Q: What does HSE06@PBE give for the (100) face of argutite (GeO₂) (film thickness 6.6 Å)?
A: The E_vac − E_VBM is 9.8 eV.

Task: estimate the MACE-MPA-0 (machine-learned potential) result for Li3GaIn2O6 in C2/m.
Answer: volume 11 Å^3/atom